Simulation summary

Fe on Ta's site in Aurivillius-phase SrBi2Ta2O9 (space group Cmc21) was studied in r2SCAN, where its Fe local moment for q = -2 (PAW sphere) equals 4.11 μ_B and its Fe local moment for q = -3 (PAW sphere) equals 3.75 μ_B.